Computed values

DFT (PBE) predicts that GaGeSc (space group P6_3/mmc, #194) has a volume per atom of 18.4 Å³/atom. DFT (PBE) gives Ba3In2O6 (space group I4/mmm, #139) (-2.4% [001] uniaxial strain) a strain energy of 3.917 meV atom⁻¹ and a longitudinal stress in uniaxial tension (+) or compression (−) of -2.894 GPa. RPBE predicts that Cr3O8W (space group Pm, #6) has a magnetic moment per atom of 0.63 Bohr magnetons per atom. WC predicts that Sb (antimony) (space group Pm-3m, #221) (at 0.5 gigapascals) has a DOS(EF) of 0.465 states/eV per atom, an average vF of 16.31 10⁵ m/s, a Voigt–Reuss–Hill shear modulus of 25.66 GPa, a VRH Young's modulus of 68.21 GPa, a C11 of 161.3 GPa and a C12 of 19.21 GPa. In the lab, Sb (A7, R-3m) at ambient pressure shows a shear modulus of 20.7 GPa. In the lab, Sb (R-3m) at ambient pressure shows a Young's modulus of 78 GPa (293 K). DFT (PBEsol) predicts that AlB4N5 (space group R3m, #160) (+2% (10-10) biaxial strain) has a lattice constant c of 33.55 Å, a ρ_calc of 3.341 g/cm³, a mean NN distance of 1.591 Å, a minimum distance from N to its nearest neighbors of 1.550 Å, a distance from nitrogen to the furthest atom in its first coordination sphere of 1.652 Å and a strain component in the direction normal to (10-10) of -0.683 %. B3LYP predicts that rock-salt magnesium sulfide (-1% (001) biaxial strain) has a calculated minimum vertical band gap of 5.516 eV. PET-OMat-S (machine-learned potential) gives HMoV (space group Cm, #8) a Voigt–Reuss–Hill shear modulus of 64.60 GPa, a VRH Young's modulus of 175.6 GPa, a Poisson's ratio (Hill) of 0.359, a longitudinal sound velocity vl (polycrystalline) of 6.161 km s⁻¹, a polycrystalline shear wave velocity of 2.890 km s⁻¹ and a Debye temperature ΘD from the average sound velocity of 441.1 K. PET-OMAD-S (machine-learned potential) gives In2PAs (space group P-4m2) a formation enthalpy of -0.20 eV atom⁻¹. DFT (PBEsol) gives CrO2Pt (space group C2/m, #12) (-2% (010) biaxial strain) a distance from oxygen to the furthest atom in its first coordination sphere of 1.972 Å and a strain component in the direction normal to (010) of 2.170 %. r2SCAN meta-GGA predicts that a free-standing 2D crystal of Hg2MoO4 (mercurous molybdate) has a CBM depth below vacuum of 4.62 eV. PBE+D3(BJ) predicts that CuGaO2 (space group R3m) (remark: doubtful: it includes the strain energy of another functional's geometry) has a formation enthalpy of -1.01 eV atom⁻¹. rev-vdW-DF2 gives h-boron nitride (space group P6_3/mmc, #194) (+1.6% strain along [1-100], no Poisson relaxation) an electron band mass of 0.52 m0.